DFT results

According to HSE03, BaCdCO3F2 (P63/m, no. 176) has a calculated direct band gap of 5.276 eV.

At the hybrid DFT (HSE06) level, CaHfAu2 (P4/mmm, no. 123) shows a calculated E_g of 0.00 eV.

At the DFT (r2SCAN) level, Sc9Hf2Zr (Immm, no. 71) shows a ΔH_f of 0.08 eV/atom.

According to DFT (r2SCAN), RuIn3 (P42/mnm) (+1.2% shear strain between [001] and [110]) has a mean distance to the closest neighbouring atom of 2.669 Å, a shortest Ru–X distance (X in the first shell) of 2.652 Å and a longest Ru–X distance (X = first-shell neighbor) of 3.099 Å.